First-principles data

r2SCAN meta-GGA run on a-InGaZnO4 at a low density of 4.75 g/cm³, O atom (neighbours Zn at 1.96 Å (which has 4 O), Zn at 2.02 Å (4 O), In at 2.12 Å (3 O), Zn at 2.13 Å (4 O); 3.42 Å from the defect) at an O vacancy (charge +1; the missing O was bonded to 1 In, 1 Ga and 1 Zn; nearest metals In at 1.8 Å, Zn at 2.0 Å, Ga at 2.8 Å, In at 3.6 Å and Zn at 4.0 Å) (remark: a learned potential made the glass; this form is never the stable one in HSE06) finished: s-like net spin within the atom's PAW radius = 0.006 electrons, on-site p spin magnetisation within the PAW radius = 0.098 electrons